We ran PBE+D3(BJ) on MoSeTe (P63mc) (-0.8% biaxial strain in the (0001) plane) and found that its ε⊥ (normal to the (0001) plane) is 0.341 %. When Cd1 Te2 Zn1 (#156) ((0001) biaxial strain, ε = +1.5%) is calculated with DFT-PBEsol, the ε⊥ (normal to the (0001) plane) is -0.960 %. We ran DFT-PBEsol on C6 Nb1 Si5 (#156) ((0001) biaxial strain, ε = -1.6%) and found that its ε⊥ (normal to the (0001) plane) is 0.546 %. We ran DFT-PBEsol on B1 In5 N4 P2 (#156) ((0001) biaxial strain, ε = +1%) and found that its ε⊥ (normal to the (0001) plane) is -0.560 %. We ran PBE+D3(BJ) on Mo3 S7 Te1 W1 (#156) ((0001) biaxial strain, ε = +2%) and found that its ε⊥ (normal to the (0001) plane) is -0.654 %. We ran PBE+D3(BJ) on S7 Se1 V1 W3 (#156) ((0001) biaxial strain, ε = +2%) and found that its ε⊥ (normal to the (0001) plane) is -0.618 %. We ran DFT-PBEsol on Ir1 Li1 O6 Sr3 (#167) ((0001) biaxial strain, ε = -0.5%) and found that its ε⊥ (normal to the (0001) plane) is 0.332 %. We ran DFT-PBEsol on Hf1 Li8 O6 (#148) ((0001) biaxial strain, ε = -1.5%) and found that its ε⊥ (normal to the (0001) plane) is 0.915 %. We ran DFT-PBEsol on La1 N3 O6 (#160) ((0001) biaxial strain, ε = -1.2%) and found that its ε⊥ (normal to the (0001) plane) is 1.058 %. We ran DFT-PBEsol on Ag1 Ca1 Ga1 Sb2 (#156) ((0001) biaxial strain, ε = -1%) and found that its ε⊥ (normal to the (0001) plane) is 0.877 %. When Mo1 S3 Se1 W1 (#156) ((0001) biaxial strain, ε = -0.75%) is calculated with PBE+D3(BJ), the ε⊥ (normal to the (0001) plane) is 0.268 %. We ran DFT-PBEsol on WC-type chromium monocarbide (#187) ((0001) biaxial strain, ε = -2%) and found that its ε⊥ (normal to the (0001) plane) is 1.005 %. When Ge1 Mg2 O6 Si1 (#146) ((0001) biaxial strain, ε = +1%) is calculated with DFT-PBEsol, the ε⊥ (normal to the (0001) plane) is -0.500 %. When Al1 B1 P2 (#156) ((0001) biaxial strain, ε = -2%) is calculated with DFT-r2SCAN, the ε⊥ (normal to the (0001) plane) is 0.582 %. We ran DFT-PBE on N6 Ta3 Ti2 W1 (#143) ((0001) biaxial strain, ε = -1.2%) and found that its ε⊥ (normal to the (0001) plane) is 0.527 %. When Na2 Nb1 O6 Ta1 (#146) ((0001) biaxial strain, ε = +1.5%) is calculated with DFT-PBE, the ε⊥ (normal to the (0001) plane) is -0.900 %.